Task: estimate the RPBE//rev-vdW-DF2 result for the reaction Mo(cyclo[CCHCHCHCH])(Cp)* → Mo(Cp)* + cyclo[CCHCHCHCH]* on Mo(111) (remark: an adsorbate's ring lies on the surface, and has nearly left its metal; the barrier may be far too high, as the path may not begin at the reactant's lowest pose).
Answer: activation energy from the adsorbed reactant 1.05 eV

Q: What does optB88-vdW//rev-vdW-DF2 give for Co(CH2CHCH2)(CO)3* → Co(CH2CHCH)(CO)3* + H* on Co/Si-terminated CoSi(100) with 5.1 preadsorbed CH3 per nm² (supercell area of 1.56 nm²) (remark: the same calculation in rev-vdW-DF2 missed its lab check on clean surfaces' barriers)?
A: The activation energy from the adsorbed reactant is 0.60 eV, the apparent activation energy relative to the gas-phase reactant is -0.79 eV and the ETS(covered) − ETS(clean), both relative to the gas phase is 0.61 eV.

Task: estimate the rev-vdW-DF2 result for the reaction Ti(CH3CH(CH3)O)4* → Ti(CH3CH(CH3)O)3(CH3C(CH3)O)* + H* on Si-terminated C54-TiSi2(111) precovered with 7.7 Cl per nm² (1.82 nm² cell) (remark: this method missed its lab check on clean surfaces' barriers; the surface itself rearranges; an adsorbed state may be short-lived; the layer rearranges into a higher form than its reference, and a lower one may exist; may include a further rebuilding of the surface).
Answer: activation energy from the adsorbed reactant 1.41 eV

Q: What does optB88-vdW//rev-vdW-DF2 give for the reaction HCN* → CN* + H* on Rh(100) (remark: the same calculation in rev-vdW-DF2 missed its lab check)?
A: The activation energy from the adsorbed reactant is 0.67 eV and the apparent activation energy relative to the gas-phase reactant is -1.40 eV.

Q: What does r2SCAN+rVV10//rev-vdW-DF2 give for the reaction (CH3)3CNH2* → CH3C(CH2)(CH3)NH2* + H* on Ir(111) precovered with 6.8 Cl per nm² (1.03 nm² cell) (remark: the same calculation in rev-vdW-DF2 missed its lab check on clean surfaces' barriers)?
A: The activation energy from the adsorbed reactant is 0.59 eV and the ETS(covered) − ETS(clean), both relative to the gas phase is 0.25 eV.

Q: What does optB88-vdW//rev-vdW-DF2 give for the reaction Mo((CH3)3CN)2(N(CH3)2)2* → Mo((CH3)3CN)2(N(CH3)2)* + N(CH3)2* on Mo/Si-terminated tetragonal MoSi2(110) (remark: the same calculation in rev-vdW-DF2 missed its lab check; only an estimate, as no saddle converged)?
A: The activation energy from the adsorbed reactant is 0.56 eV and the apparent activation energy relative to the gas-phase reactant is -2.71 eV.

Q: What does r2SCAN+rVV10//rev-vdW-DF2 give for the CH2CCH2* → CH2CCH* + H* step on a η2-CuAl(001) slab with Al/Cu termination, Miller indices referred to axes b < c < a (remark: the same calculation in rev-vdW-DF2 missed its lab check)?
A: The activation energy from the adsorbed reactant is 1.82 eV and the apparent activation energy relative to the gas-phase reactant is -0.64 eV.

Task: estimate the RPBE//rev-vdW-DF2 result for SiI4(a) → SiI3(a) + I(a) on CoSi2(110)-Co/Si (remark: the reactant is unbound in this method, so this means little).
Answer: activation energy from the adsorbed reactant 0.10 eV

Q: What does r2SCAN+rVV10//rev-vdW-DF2 give for dissociation of adsorbed Ni(CH2CHCH2)2 into adsorbed Ni(CH2CHCH2)(CH2CHCH) and adsorbed H on Ni-terminated δ-Ni2Si(100), axes ordered b < a < c, at a CH3 precoverage of 6.7 nm⁻² (supercell area of 1.05 nm²) (remark: the same calculation in rev-vdW-DF2 missed its lab check on clean surfaces' barriers; the surface itself rearranges; the layer rearranges into a higher form than its reference, and a lower one may exist; getting through the layer probably has a higher barrier)?
A: The activation energy from the adsorbed reactant is 0.80 eV and the apparent activation energy relative to the gas-phase reactant is 0.25 eV.

Q: What does optB88-vdW//rev-vdW-DF2 give for the reaction Ru(acac)2(CO)2* → Ru(CH3C(O)CC(CH3)O)(acac)(CO)2* + H* on Al-terminated RuAl(100) precovered with 11.2 H per nm² (1.61 nm² cell, acac: acetylacetonate) (remark: the same calculation in rev-vdW-DF2 missed its lab check on clean surfaces' barriers; the barrier may be far too high, as the path may not begin at the reactant's lowest pose)?
A: The activation energy from the adsorbed reactant is 2.16 eV and the ETS(covered) − ETS(clean), both relative to the gas phase is 0.06 eV.

Q: What does RPBE//rev-vdW-DF2 give for the reaction Ni(tmeda)(CH3)Cl* → Ni(tmeda)Cl* + CH3* on Al-terminated Ni2Al3(10-11) (tmeda: tetramethylethylenediamine) (remark: a bond is so stretched that an adsorbate may be little more than its pieces)?
A: The activation energy from the adsorbed reactant is 0.26 eV.

Task: estimate the r2SCAN+rVV10//rev-vdW-DF2 result for the elementary step SiBr3CH3(ad) → SiBr3(ad) + CH3(ad) on TiSi(210) terminated by Si atoms (axis order b < c < a) (remark: the same calculation in rev-vdW-DF2 missed its lab check; only an estimate, as no saddle converged).
Answer: activation energy from the adsorbed reactant 1.01 eV and apparent activation energy relative to the gas-phase reactant 0.23 eV

Task: estimate the optB88-vdW//rev-vdW-DF2 result for the reaction cyclo[C(CH3)(SiI2)CHCHCHCH]* → (MeCp)* + SiI2* on Sc/Si-terminated ScSi(010) (axes c < a < b) (remark: the same calculation in rev-vdW-DF2 missed its lab check; a pose with a barely broken bond is lower; the path may rise further; only an estimate, as no saddle converged; a reactant or product has no intact minimum; further bonds break past the saddle).
Answer: activation energy from the adsorbed reactant 0.32 eV

Q: What does r2SCAN+rVV10//rev-vdW-DF2 give for the reaction Ru(hfac)2(CO)2* → Ru(CF3C(O)CC(CF3)O)(hfac)(CO)2* + H* on Ru(0001) precovered with 3.8 NH per nm² (1.59 nm² cell, hfac: hexafluoroacetylacetonate) (remark: the same calculation in rev-vdW-DF2 missed its lab check on clean surfaces' barriers)?
A: The activation energy from the adsorbed reactant is 0.79 eV and the ETS(covered) − ETS(clean), both relative to the gas phase is 0.31 eV.

Q: What does RPBE//rev-vdW-DF2 give for the reaction Hf(N(CH3)2)2(NH3)* → Hf(HN(CH3)2)(N(CH3)2)(NH2)* on Hf/N-terminated HfN(100) (remark: further bonds break past the saddle)?
A: The activation energy from the adsorbed reactant is 1.01 eV.

Q: What does rev-vdW-DF2 give for the reaction NiCp(NO)* → Ni(NO)* + (Cp)* on Al/Ni-terminated NiAl(110) precovered with 3.0 (Cp) per nm² (supercell area of 1.64 nm²) (remark: this method missed its lab check on clean surfaces' barriers; a lower path may have been missed; only an estimate, as no saddle converged)?
A: The activation energy from the adsorbed reactant is 2.28 eV and the apparent activation energy relative to the gas-phase reactant is 0.70 eV.